Computed values

1. ordered MoS0.5Se1.5, freestanding sheet, +3% uniaxial strain along the shortest lattice vector: DFT-PBEsol (remark: doubtful) E_vac − E_CBM 3.9 eV
2. YOCl, freestanding sheet: RPBE E_vac − E_CBM 2.3 eV
3. BAs, freestanding sheet: PBE+D3(BJ) E_vac − E_CBM 4.1 eV
4. GeSb2Se2Te2, sheet: HSE06@PBE (remark: doubtful) E_vac − E_CBM 5.4 eV
5. MoSeTe, freestanding sheet: DFT-PBE E_vac − E_CBM 3.6 eV
6. ordered GaSe0.25S0.75, freestanding sheet, uniaxial ΔL/L0 = +1.6% along the in-plane direction orthogonal to a shortest lattice vector: DFT-PBEsol (remark: doubtful) E_vac − E_CBM 3.9 eV
7. bismuth telluride (Bi2Te3), freestanding sheet, +2% uniaxial strain along the shortest lattice vector: RPBE+D3 E_vac − E_CBM 4.3 eV
8. MoSSe, sheet, +6% biaxial strain in its plane: DFT-PBEsol (remark: doubtful) E_vac − E_CBM 4.6 eV
9. ordered Sn0.5Ge0.5Te, freestanding sheet, +4% in-plane biaxial strain: revPBE (remark: doubtful) E_vac − E_CBM 3.4 eV
10. gallium sulfide (GaS), freestanding sheet, -0.8% uniaxial strain along the shortest lattice vector: HSE06@PBE E_vac − E_CBM 3.3 eV
11. ordered Hf0.5Zr0.5SSe, freestanding sheet: RPBE E_vac − E_CBM 5.1 eV
12. molybdenum selenide (MoSe2), freestanding sheet: AM05 E_vac − E_CBM 3.7 eV
13. GeBiSbS4, freestanding sheet: DFT-PBE E_vac − E_CBM 4.9 eV
14. cadmium iodide (CdI2), freestanding sheet: rSCAN E_vac − E_CBM 3.8 eV
15. zirconium selenide (ZrSe2), freestanding sheet: rVV10 E_vac − E_CBM 5.2 eV
16. lead bromide (PbBr2), freestanding sheet: DFT-r2SCAN E_vac − E_CBM 4.1 eV
17. VS2, sheet: DFT-HSE06 E_vac − E_CBM 5.7 eV
18. SnPtS3Se, sheet: DFT-PBEsol (remark: doubtful) E_vac − E_CBM 5.0 eV
19. indium telluride (InTe), freestanding sheet, cell parameters taken from InSe: HSE06@PBE E_vac − E_CBM 3.4 eV
20. lead zinc telluride (PbZnTe2), freestanding sheet, +1% in-plane biaxial strain: DFT-PBE E_vac − E_CBM 4.5 eV
21. NbOI2, freestanding sheet: DFT-PBEsol E_vac − E_CBM 4.4 eV
22. ordered SnS0.5Se1.5, freestanding sheet: DFT-r2SCAN (remark: doubtful) E_vac − E_CBM 5.2 eV
23. BiSbSe3, freestanding sheet: WC E_vac − E_CBM 5.1 eV
24. HfSnS2Se2, sheet, -1% uniaxial strain in its plane, at right angles to a shortest lattice vector: MS2 (remark: doubtful) E_vac − E_CBM 6.1 eV
25. AlCl3, sheet, +3% biaxial strain in its plane: DFT-r2SCAN E_vac − E_CBM 2.2 eV
26. BN, freestanding sheet: rSCAN E_vac − E_CBM 0.9 eV
27. ordered Ga0.5Al0.5Te, freestanding sheet, -1.6% in-plane biaxial strain: PBE0@PBE (remark: doubtful) E_vac − E_CBM 3.0 eV
28. LaYGeI2, sheet: HSE06@PBE (remark: doubtful) E_vac − E_CBM 4.2 eV
29. W2Te3S, sheet: DFT-HSE06 (remark: doubtful) E_vac − E_CBM 3.7 eV
30. ordered Hf0.5Ti0.5SSe, freestanding sheet, +0.5% uniaxial strain along the shortest lattice vector: DFT-HSE06 E_vac − E_CBM 5.1 eV
31. ruthenium nickel chloride (RuNiCl6), freestanding sheet: LAK E_vac − E_CBM 6.1 eV
32. ordered W0.5Mo0.5S2, freestanding sheet: PW91 E_vac − E_CBM 4.2 eV